Computed values

compound & space group & theory & volume [Å^3/atom] \\
\hline
AlIn2Ga5As8 & I-4m2 & r2SCAN+D3(BJ)-ATM & 24 \\
Ta3ZrNb2N3 & Cm & DFT-r2SCAN & 14 \\
Ge2CSi7 & No. 8 & GFN1-xTB (tight binding) & 20 \\
Al2B2PN3 & No. 187 & rVV10 & 13 \\
AlGa3Te2Se2 & No. 8 & PBE+D3(BJ) & 27 \\
NbW3Se8 & Pm & rev-vdW-DF2 & 21 \\
Ga4As3P & No. 215 & DFT-PBE & 23 \\
Li2TiO3 & C2/c & rigid-ion Morse (force field) & 9 \\